Computed values

PET-OMat, by heating in classical dynamics predicts that LaCeAl2O6 (lanthanum cerium aluminum oxide) (R32) (temperature: 1600) has a temperature of the first symmetry change of the time-averaged structure in molecular dynamics with a universal interatomic potential of 150 K.